The silicon-strontium pair (Si_La–Sr_La) in A-La₂O₃ (charge +1, spin 1/2, about C1 symmetry, nucleus: La with 7 O at 2.35 to 2.70 Å, 2.7 Å from the atom with the most spin) was studied in DD-PBE0 on HSE06 geometries (remark: a lower, rearranged state exists; the isotropic part lacks core polarization), where its A_iso(¹³⁹La) equals -13.2 MHz and its b(¹³⁹La) (A∥ = a_iso + 2b) equals -1.67 MHz.